Calculated properties

AlCo (Pm-3m), mode I cleavage on (211), both surfaces Co–Al terminated, initial interplanar distance 1.15 Å at the cleavage plane by DFT-r2SCAN -> broken-bond density 82.2 per nm², longitudinal modulus along the plane normal 402 GPa